First-principles data

Compound, Space group, Case, Method, Electron effective mass m* [mₑ]
ordered Hg0.4Mg0.6Se0.8Te0.2, "Imm2, #44", -, r²SCAN, 0.13
Cd3GeS3Te, "Amm2, #38", (001) plane strained biaxially by -4.5%, GLLB-SC, 0.36
YSc4GaN6, "P2/m, #10", "ε_[100] = +1.5%, uniaxial", r²SCAN, 0.29
Cs2Rb2NiPdSe4, "Pmm2, #25", -, r²SCAN, 0.78
cubic K2TeBr6, Fm-3m, -1% uniaxial strain along [001], r²SCAN, 0.39
LiBi4Sb3O14, "C2/c, #15", -, r2SCAN+D3(BJ), 0.61
BaSF, "C2/m, #12", -, TASK, 2.02
LaLuO3, P2/c, -, HISS, 1.37
ordered In0.75Al0.25P0.75As0.25, "P3m1, #156", (0001) plane strained biaxially by -2.25%, r²SCAN, 0.10
LiGeBiSe3, "P3m1, #156", -, DFT-LDA, 0.23
Mg4WTe3O16, C2, -, GGA-PBEsol, 0.48
C6H8As2, "P21/c, #14", 4 GPa, HSE06+D3(BJ), 0.46
ordered CuIn0.5Ga0.5S2, "I-42m, #121", -, r²SCAN, 0.13
C8H8I4, "P21/c, #14", "under uniaxial strain of +3% in the [010] direction, other dimensions fixed", rVV10, 1.90
PSeF3, "Pmn21, #31", 8 GPa, AK13, 2.44
Sc2Se2Te, "Immm, #71", (001) plane strained biaxially by +0.5%, SCAN+rVV10, 0.55